Calculated properties

Formula & Symmetry & Functional & Result & expt. \\
\hline
vanadyl phosphate & P4/n & r2SCAN+rVV10 & density 3.41 g/cm³; energy above competing phases 21 meV/atom; cohesive energy 5.70 eV/atom & - \\
Cd$_{5}$Au$_{3}$Ti$_{4}$ & P4/mmm & r2SCAN+rVV10 & volume 18.4 Å³/atom & - \\
Li$_{5}$SbO$_{5}$ & C2/m & DFT-r2SCAN & density 3.69 g/cm³; energy above competing phases -17 meV/atom; cohesive energy 4.28 eV/atom & - \\
Hf3Ni3Sb4 & I-43d & DFT-r2SCAN & theoretical band gap 0.66 eV & - \\
Zr5AlPb3 & P63/mcm & DFT-r2SCAN & net magnetic moment 0.00 μB/atom & - \\
LaCuP2 & I4/mmm & r2SCAN+rVV10 & formation energy -1.00 eV/atom & - \\
CsI2Br & R3m & DD-r2SCANH with spin-orbit coupling & theoretical band gap 3.16 eV & - \\
RbOH & Cmc21 & DFT-r2SCAN & density 3.61 g/cm³; energy above competing phases -194 meV/atom; cohesive energy 3.38 eV/atom & RbOH (P21/m): density 3.203 g/cm³ (284 K) \\
MgNaSb & F-43m & DFT-HSE06 & theoretical least direct gap 1.78 eV & - \\
TlKF$_{2}$ & P4/mmm & optB86b-vdW & volume 20.5 Å³/atom & - \\
KPt$_{3}$C$_{7}$N$_{7}$ & Ama2 & DFT-r2SCAN & density 3.95 g/cm³; energy above competing phases 149 meV/atom; cohesive energy 5.76 eV/atom & - \\
ordered CsBr$_{0.5}$Cl$_{2.5}$ & R-3m & DFT-r2SCAN & electronic permittivity by r2SCAN 3.31 & - \\
Li$_{3}$O$_{3}$N & Amm2 & DFT-r2SCAN & volume 9.2 Å³/atom & - \\
PbCsClF$_{2}$ & Cm & r2SCAN+rVV10 & formation energy -2.41 eV/atom & - \\
Al$_{8}$W$_{2}$Nb & C2/m & PBE, from the Fermi surface & mean plasma frequency 1.81 eV & - \\
YSiBr & P-3m1 & DFT-PBE & density 3.98 g/cm³; energy above competing phases 24 meV/atom; cohesive energy 4.62 eV/atom; states at Fermi level 0.24 per eV per atom & - \\